First-principles data

K3 O6 Sb2 Y1 (space group P-3m1, No. 164), 121Sb Mössbauer resonance / DFT-r2SCAN / δ(Sb) relative to InSb 0.64 mm/s / Sb quadrupole coupling constant 13.91 mm/s / Vzz at the Sb nucleus -31.7 ×10²¹ V/m² / (Vxx − Vyy)/Vzz at the Sb site 0.00
SrCaAg2 (space group P4/mmm) / DFT-r2SCAN / 4d-projected local density of states at the Fermi level per eV per strontium atom 1.05 / 3d-projected local density of states at the Fermi level per eV per calcium atom 0.82 / 4d-projected local density of states at the Fermi level per eV per silver atom 0.032
Au1 Ge1 Mg1 (space group F-43m, No. 216) / DFT-r2SCAN / average partial charge on magnesium by Bader partitioning 1.62 e / average partial charge on gold by Bader partitioning -1.54 e / average partial charge on germanium by Bader partitioning -0.08 e
BaCa2Al2Ge2 (space group Immm) / DFT-r2SCAN / mean atomic volume 27.2 A^3/atom